Calculated properties

Calculations on ZnCa₂As₂ (Cmc2₁, #36) with DFT (r2SCAN) yield an elastic constant C44 of 29.6 GPa, an elastic constant C55 of 41.4 GPa and an elastic constant C66 of 41.9 GPa.